First-principles data

vdW-DF3-opt2 predicts that L21 SnFe<sub>2</sub>Ti has a density of states within about 0.2 eV of the Fermi energy of 0.278 states/eV per atom and a mean carrier speed at the Fermi energy of 1.540 10⁵ m/s. vdW-DF-cx gives Nb<sub>2</sub>WTaS<sub>8</sub> [P3m1] (remark: doubtful: it includes the strain energy of another functional's geometry) a formation enthalpy of -1.31 eV atom⁻¹. r2SCAN gives Ga<sub>2</sub>Sb [P6<sub>3</sub>/mmc] ([0001] axis strained uniaxially by +1.2%) (remark: doubtful) a total energy per atom referenced to zero strain of 0.591 meV per atom. HSE06 gives Mg5STe4 [R3m] a computed band gap of 2.72 eV.